{"compound": "C6H3Cl3", "space_group": "C2/c", "system": "at 3 GPa", "method": "r²SCAN+rVV10", "theoretical energy gap [eV]": 3.34}
{"compound": "1T-SiTe2", "space_group": "P-3m1", "system": "+2.4% [1-100] uniaxial strain, lateral dimensions fixed", "method": "r²SCAN+D3(BJ)", "theoretical energy gap [eV]": 0.00}
{"compound": "monoclinic SrCa3Zn2N2As2", "space_group": "Pm", "method": "TASK", "theoretical energy gap [eV]": 1.67}
{"compound": "VWCr4", "space_group": "Pmma", "method": "r²SCAN", "theoretical energy gap [eV]": 0.00}
{"compound": "rhombohedral Cd2Pb3S3Se2", "space_group": "R-3m", "method": "HSE", "theoretical energy gap [eV]": 1.30}
{"compound": "tetragonal WNbO4", "space_group": "I41md", "system": "cell parameters taken from WVO4", "method": "HSE", "theoretical energy gap [eV]": 0.00}
{"compound": "triclinic C23H12F3NO6Se4", "space_group": "P-1", "system": "cell parameters taken from C23H12F3NO6S4", "method": "HSE06+D3(BJ)", "theoretical energy gap [eV]": 1.77}
{"compound": "triclinic C10H8Cl2AgI2N2", "space_group": "P-1", "system": "under biaxial strain of -1.2% in the (001) plane", "method": "HSE06+D3(BJ)", "theoretical energy gap [eV]": 0.00}
{"compound": "tetragonal SrPdSn3", "space_group": "I4mm", "method": "AM05", "theoretical energy gap [eV]": 0.00}
{"compound": "tetragonal Ni3Pd", "space_group": "I4/mmm", "method": "HSE", "theoretical energy gap [eV]": 0.00}
{"compound": "cubic Y2Si2O7", "space_group": "Fd-3m", "system": "[110] axis strained uniaxially by -0.5%", "method": "HSE12s", "theoretical energy gap [eV]": 7.05}
{"compound": "tetragonal HfOs4Zn2Ge", "space_group": "P4/mmm", "method": "HSE", "theoretical energy gap [eV]": 0.00}
{"compound": "LaAuGe", "space_group": "P63mc", "method": "GGA-PBEsol", "theoretical energy gap [eV]": 0.00}
{"compound": "cubic RaCaScNbO6", "space_group": "F-43m", "method": "RS-DDH", "theoretical energy gap [eV]": 4.61}
{"compound": "Tl2MnGeTe4", "space_group": "I-42m", "method": "WC", "theoretical energy gap [eV]": 0.39}
{"compound": "orthorhombic AuSn", "space_group": "Cmmm", "method": "GGA-PBEsol", "theoretical energy gap [eV]": 0.00, "measured": "AuSn (B8_1, P63/mmc): band gap = 0 eV (a metal, no gap)"}
{"compound": "tetragonal Pd2Ni2GeTa", "space_group": "P4mm", "method": "HSE", "theoretical energy gap [eV]": 0.00}
{"compound": "trigonal Bi2S3", "space_group": "P31c", "system": "under biaxial strain of -1.6% in the (0001) plane", "method": "MN12-SX", "theoretical energy gap [eV]": 1.69, "measured": "unstrained Bi2S3 (Pnma): band gap = 1.3 eV (298 K)"}
{"compound": "monoclinic K2Mn2STeSe", "space_group": "Cm", "method": "HSE", "theoretical energy gap [eV]": 2.27}
{"compound": "orthorhombic Nb2V2CN3", "space_group": "Cmmm", "method": "DFT-LDA", "theoretical energy gap [eV]": 0.00}
{"compound": "monoclinic MgVSbO6", "space_group": "Cm", "method": "GGA-PBEsol", "theoretical energy gap [eV]": 1.84}
{"compound": "cubic Rb2CoF6", "space_group": "Fm-3m", "method": "r²SCAN+rVV10", "theoretical energy gap [eV]": 0.92}
{"compound": "cubic SrPb3Po4", "space_group": "Pm-3m", "method": "vdW-DF-C09", "theoretical energy gap [eV]": 0.46}
{"compound": "tetragonal Hf4CoGa", "space_group": "P4/mcc", "method": "HSE", "theoretical energy gap [eV]": 0.00}